{"compound": "ordered Ge0.25Sn0.75O2", "space_group": "No. 115", "method": "DFT (PBEsol)", "ρ [g/cm3]": 2.894, "mean nearest-neighbor separation [Å]": 1.833, "lattice parameter a [Å]": 6.071, "c lattice constant [Å]": 8.669, "mean nearest-neighbour (NN) distance of tin for a coordination number of 4 [Å]": 1.911}
{"compound": "ordered Al0.6Ga0.4As0.6Sb0.4", "space_group": "No. 160", "method": "DFT (PBE)", "ρ [g/cm3]": 4.377, "mean nearest-neighbor separation [Å]": 2.526, "lattice parameter a [Å]": 4.193, "c lattice constant [Å]": 51.47, "mean nearest-neighbour (NN) distance of gallium for a coordination number of 4 [Å]": 2.560, "mean nearest-neighbour (NN) distance of aluminum for a coordination number of 4 [Å]": 2.579}
{"compound": "ordered Sn0.875Si0.125", "space_group": "No. 215", "method": "DFT (PBEsol)", "ρ [g/cm3]": 5.434, "mean nearest-neighbor separation [Å]": 2.711, "lattice parameter a [Å]": 6.403, "mean nearest-neighbour (NN) distance of silicon for a coordination number of 4 [Å]": 2.648, "mean nearest-neighbour (NN) distance of tin for a coordination number of 4 [Å]": 2.792}
{"compound": "InGa2Al9N12", "space_group": "P31m", "method": "DFT (PBEsol)", "ρ [g/cm3]": 4.186, "mean nearest-neighbor separation [Å]": 1.908, "lattice parameter a [Å]": 5.471, "c lattice constant [Å]": 10.18, "mean nearest-neighbour (NN) distance of gallium for a coordination number of 4 [Å]": 1.924, "mean nearest-neighbour (NN) distance of indium for a coordination number of 4 [Å]": 2.103}